Crystal & Symmetry & System & measured & Functional & Remark & Result \\
\hline
Hf₂ZnIn(110) & No. 123 & 6.4 Å thick & - & LDA & - & work function 4.06 eV \\
Ta₅WRu₄(110) & No. 123 & 9.0 Å thick & - & PBEsol & - & surface energy 2.49 J/m2 \\
SrVP₂O₈ & No. 12 & neutral Vac_O center (site 3 of 3), 48-atom simulation cell & - & HISS & - & theoretical gap between filled and empty levels 3.121 eV; net spin moment of the cell 4 μB; largest spin moment on one atom 0.857 μB \\
GeSe & No. 8 & neutral Cuᵢ center, germanium-rich, 30 atoms/cell & - & WC & doubtful: it includes the strain energy of another functional's geometry & defect formation energy 1.10 eV \\
gamma-H4NBr & P4/nmm & sheet, 1 layer & - & r2SCAN & - & ionization energy 7.39 eV \\
In3Ga2PSb4 & Imm2 & (100) surface, 8.8 Å film & - & LDA & - & electron affinity 4.13 eV \\
Ca₃Ag₂Zn(101) & No. 123 & 13.8 Å thick & - & TASK & - & work function 2.66 eV \\
MgZn2S2Se & Imm2 & (100) surface, 3.9 Å film & - & r2SCAN & - & surface energy 0.42 J/m2 \\
CoPdSi & No. 129 & Ga_Si center, 1 of 8 replaced & - & r2SCAN+rVV10 & - & substitution energy 0.50 eV \\
Au₂Al(110) & No. 225 & 4.2 Å thick & bulk Au2Al (phase not stated): band gap 0 eV (metallic, no gap) & HSE03 & - & theoretical band gap 0.00 eV \\
Sr2Au4Al3Ge & P-4m2 & neutral Al-on-Ge antisite, 40-atom cell, from the pure elements & - & PBEsol & - & defect formation energy -0.49 eV \\
ordered CuGa₀.₅Al₀.₅S₂ & No. 121 & As_S center, 1 of 16 replaced & - & HSE06 & - & theoretical widest gap near the Fermi level 1.457 eV; theoretical gap between filled and empty levels 0.000 eV \\
Cu₂SnCl₆ & No. 146 & O_Cl center (site 2 of 2), 1 of 24 replaced & - & rVV10 & - & net spin moment of the cell 0.997 μB; largest spin moment on one atom 0.373 μB \\
Y5IrZn4 & P4/mmm & (110) surface, 4.9 Å film & - & LDA & - & density of states within about 0.2 eV of the Fermi level 1.030 states/eV per atom \\
Ba₂AgZn₃Sb₄ & No. 21 & - & - & r2SCAN & - & lattice constant a 7.090 Å; lattice constant b 7.182 Å; lattice constant c 10.48 Å \\
Ga₂Al₄AsSb₅ & No. 156 & Pb_Al center (site 2 of 4), 1 of 16 replaced & - & PBEsol & - & substitution energy 1.23 eV \\
In2Ga6As2Bi5Sb & Fmm2 & - & - & PBEsol & - & energy of formation -0.02 eV/atom \\
Ca2PdCuAl4 & Amm2 & neutral Pd vacancy, 32-atom cell & - & AM05 & - & density of states within about 0.4 eV of the Fermi level 0.404 states/eV per atom \\
LaTlI & - & Ra_La center in a sheet, 1 of 8 replaced & - & r2SCAN & doubtful: a reported test of magnetic order or of stability may not show what is said of it & substitution energy 0.30 eV \\
SrMg₄ & No. 87 & - & - & r2SCAN & - & energy of formation 0.01 eV/atom \\
cubic ZnO₂(001) & - & 7.3 Å thick & - & r2SCAN & - & surface energy 0.81 J/m2 \\
low cristobalite (SiO₂) & - & (001) surface, 7.0 Å thick & SiO2 (amorphous): electron affinity 0.9 eV (300 K, approximate) & r2SCAN & - & electron affinity 4.11 eV \\
TbAl₂Ge₂ & No. 164 & - & - & HSE06 & - & largest spin moment on one atom 5.777 μB \\
LaBrI₂(001) & No. 11 & 7.5 Å thick & - & SOGGA & - & electron affinity 3.79 eV \\
Pd8Au2Te & C2/m & (100) surface, 6.9 Å film & - & PBEsol & - & work function 5.14 eV \\
HgB2C8N8 & P-3m1 & sheet, 1 layer & - & HSE12+SOC & - & electron affinity 4.05 eV \\
Ca₃Mg₃In₂Ga & No. 189 & - & - & PBEsol & without LO-TO splitting & top optical phonon 214 cm-1 \\
MgHf₂Zr & No. 99 & - & - & PET-OMAD-S (machine-learned potential) & - & volume 21.9 Å³/atom \\
Pb4S3Se & P2/m & neutral Se-on-S antisite (site 1 of 3), 32-atom cell, from the pure elements & - & rVV10 & - & defect formation energy 0.29 eV \\
MgRuCoGe(110) & No. 216 & 10.4 Å thick & - & PBEsol & - & density of states within about 0.2 eV of the Fermi level 1.006 states/eV per atom \\
Pd₆Sn₂Si & No. 189 & - & - & r2SCAN & - & volume 16.1 Å³/atom \\
BaUSi₂O₈ & No. 63 & - & - & HSE06 & doubtful: it includes the strain energy of another functional's geometry & energy of formation -3.22 eV/atom \\